First-principles data

Q: What does DFT-PBEsol give for a neutral In vacancy (4-fold site) in InGaO3 [Cm] (30-atom cell)?
A: The mean outward shift of the defect site's first shell of neighbours is 0.055 Å and the largest shift of a host atom is 0.297 Å.

Task: estimate the DFT-PBE result for a neutral strontium vacancy in SrTiO₃ [Amm2, no. 38] (30-atom cell).
Answer: mean outward shift of the defect site's first shell of neighbours 0.070 Å and largest shift of a host atom 0.097 Å

Task: estimate the DFT-PBEsol result for a neutral cobalt vacancy in fluorite-type CoSi₂ [Fm-3m, no. 225] (24-atom cell).
Answer: mean outward shift of the defect site's first shell of neighbours -0.019 Å and largest shift of a host atom 0.019 Å

Q: What does DFT-PBE give for a neutral copper antisite on the scandium site in ScCuOTe [Pmm2, no. 25] (32-atom cell)?
A: The mean outward shift of the defect site's first shell of neighbours is -0.025 Å and the largest shift of a host atom is 0.124 Å.

Q: What does DFT-PBEsol give for a neutral aluminum vacancy in GaAlN₂ [C222, no. 21] (under -1.5% of biaxial strain in the (110) plane ({100} on the underlying cubic axes), 32-atom cell)?
A: The mean outward shift of the defect site's first shell of neighbours is 0.198 Å and the largest shift of a host atom is 0.198 Å.

Q: What does DFT-PBEsol give for a neutral silicon vacancy in TaNiSi [F-43m, no. 216] (24-atom cell)?
A: The mean outward shift of the defect site's first shell of neighbours is 0.085 Å and the largest shift of a host atom is 0.117 Å.

Q: What does DFT-PBE give for a neutral indium vacancy (site 2 of 3) in In₃GaO₆ [R3, no. 146] (40-atom cell)?
A: The mean outward shift of the defect site's first shell of neighbours is 0.182 Å and the largest shift of a host atom is 0.371 Å.

Q: What does DFT-PBE give for a neutral In vacancy (site 1 of 3) in In3GaN4 [P3m1] (32-atom cell)?
A: The mean outward shift of the defect site's first shell of neighbours is 0.167 Å and the largest shift of a host atom is 0.199 Å.

Task: estimate the rev-vdW-DF2 result for a neutral Mo-on-Se antisite (next to 1 Nb and 2 W) in NbW2MoSe8 [Pmm2] (24-atom cell).
Answer: mean outward shift of the defect site's first shell of neighbours -0.017 Å and largest shift of a host atom 0.249 Å

Task: estimate the DFT-PBEsol result for a neutral boron vacancy (site 2 of 2) in ScTaB₄ [Pmmm, no. 47] (24-atom cell).
Answer: mean outward shift of the defect site's first shell of neighbours 0.046 Å and largest shift of a host atom 0.071 Å

Task: estimate the DFT (r2SCAN) result for a neutral zirconium vacancy in HfZrO₄ [P-4m2, no. 115] (48-atom cell).
Answer: mean outward shift of the defect site's first shell of neighbours 0.026 Å and largest shift of a host atom 0.229 Å

Q: What does DFT-PBE give for a neutral lanthanum antisite on the yttrium site (next to 12 Al and 4 Y) in LaY₃Al₈ [P-4m2, no. 115] (24-atom cell)?
A: The mean outward shift of the defect site's first shell of neighbours is 0.029 Å and the largest shift of a host atom is 0.038 Å.

Q: What does DFT (r2SCAN) give for a neutral indium vacancy (site 1 of 6) in In₆PAs₅ [P3m1, no. 156] (36-atom cell)?
A: The mean outward shift of the defect site's first shell of neighbours is -0.301 Å and the largest shift of a host atom is 0.368 Å.

Q: What does DFT-PBEsol give for a neutral selenium vacancy in Cd₂SSe [P4/mmm, no. 123] (32-atom cell)?
A: The mean outward shift of the defect site's first shell of neighbours is 0.032 Å and the largest shift of a host atom is 0.083 Å.

Task: estimate the DFT (r2SCAN) result for a neutral silver vacancy (site 1 of 2) in Ag₆InSn [P4/mmm, no. 123] (32-atom cell).
Answer: mean outward shift of the defect site's first shell of neighbours -0.038 Å and largest shift of a host atom 0.073 Å

Q: What does DFT-PBEsol give for a neutral cadmium vacancy in MgCdSn₂O₆ [R3, no. 146] (40-atom cell)?
A: The mean outward shift of the defect site's first shell of neighbours is 0.080 Å and the largest shift of a host atom is 0.170 Å.

Q: What does DFT-PBE give for a neutral Mg-on-Zn antisite (site 2 of 5) in Mg3Zn5O8 [Pm] (32-atom cell)?
A: The mean outward shift of the defect site's first shell of neighbours is -0.020 Å and the largest shift of a host atom is 0.031 Å.

Q: What does PBE+D3(BJ) give for a neutral sulfur antisite on the tungsten site in MoWSSe₃ [P3m1, no. 156] (24-atom cell)?
A: The mean outward shift of the defect site's first shell of neighbours is 0.087 Å and the largest shift of a host atom is 0.178 Å.

Task: estimate the DFT-PBE result for a neutral nitrogen vacancy (site 2 of 6) in Sc₂InAl₃N₆ [Amm2, no. 38] (24-atom cell).
Answer: mean outward shift of the defect site's first shell of neighbours 0.004 Å and largest shift of a host atom 0.549 Å

Q: What does PBE+D3(BJ) give for a neutral In vacancy in InGa3Se4 [P3m1] (32-atom cell)?
A: The mean outward shift of the defect site's first shell of neighbours is -0.077 Å and the largest shift of a host atom is 0.751 Å.

Q: What does DFT-PBE give for a neutral silver vacancy in LiAgTa₂O₆ [R3, no. 146] (40-atom cell)?
A: The mean outward shift of the defect site's first shell of neighbours is -0.014 Å and the largest shift of a host atom is 0.112 Å.

Task: estimate the DFT-PBE result for a neutral silicon antisite on the germanium site in GeSi₄C₅ [I-4m2, no. 119] (50-atom cell).
Answer: mean outward shift of the defect site's first shell of neighbours -0.075 Å and largest shift of a host atom 0.075 Å

Task: estimate the DFT-PBEsol result for a neutral tin antisite on the cobalt site in L21 TiCo₂Sn (32-atom cell).
Answer: mean outward shift of the defect site's first shell of neighbours 0.138 Å and largest shift of a host atom 0.159 Å

Task: estimate the DFT-PBE result for a neutral nitrogen vacancy (site 3 of 6) in In₂GaN₃ [P3m1, no. 156] (36-atom cell).
Answer: mean outward shift of the defect site's first shell of neighbours 0.051 Å and largest shift of a host atom 0.328 Å

Q: What does DFT-PBE give for a neutral N vacancy (next to 6 Sc) in Sc3InN4 [C2/m] (32-atom cell)?
A: The mean outward shift of the defect site's first shell of neighbours is 0.088 Å and the largest shift of a host atom is 0.098 Å.

Task: estimate the DFT (r2SCAN) result for a neutral hafnium vacancy in C15 HfV₂ (24-atom cell).
Answer: mean outward shift of the defect site's first shell of neighbours 0.115 Å and largest shift of a host atom 0.194 Å

Q: What does DFT-PBEsol give for a neutral bismuth vacancy in NaBi₃ [P6₃/mmc, no. 194] (24-atom cell)?
A: The mean outward shift of the defect site's first shell of neighbours is -0.044 Å and the largest shift of a host atom is 0.323 Å.

Task: estimate the DFT-PBEsol result for a neutral P vacancy in zinc-blende BP [F-43m] (32-atom cell).
Answer: mean outward shift of the defect site's first shell of neighbours 0.120 Å and largest shift of a host atom 0.120 Å

Task: estimate the DFT-PBE result for a neutral aluminum vacancy in Al₂Cu [P-3m1, no. 164] (27-atom cell).
Answer: mean outward shift of the defect site's first shell of neighbours -0.027 Å and largest shift of a host atom 0.058 Å

Q: What does DFT-PBE give for a neutral lutetium vacancy in AuBe5-type LuCu₅ (24-atom cell)?
A: The mean outward shift of the defect site's first shell of neighbours is -0.034 Å and the largest shift of a host atom is 0.035 Å.

Q: What does DFT-PBEsol give for a neutral Pd-on-Li antisite in Heusler LiPd2Ga [Fm-3m] (32-atom cell)?
A: The mean outward shift of the defect site's first shell of neighbours is 0.071 Å and the largest shift of a host atom is 0.071 Å.

Q: What does PBE+D3(BJ) give for a neutral tungsten vacancy in NbWSe₄ [P-6m2, no. 187] (24-atom cell)?
A: The mean outward shift of the defect site's first shell of neighbours is 0.007 Å and the largest shift of a host atom is 0.069 Å.